| crystal | theory | hydrogenic donor binding energy [meV] | effective donor Bohr radius a<sub>D</sub> [Å] | hydrogenic acceptor level depth E<sub>A</sub> − E<sub>V</sub> [meV] | a<sub>B</sub>* of a hydrogen-like acceptor [Å] | static permittivity ε<sub>s</sub> in the screened Coulomb potential of a point charge |
|---|---|---|---|---|---|---|
| B1 BaO | DFT (PBEsol) | 1.0 | 63.9 | 4.7 | 12.2 | 111.6 |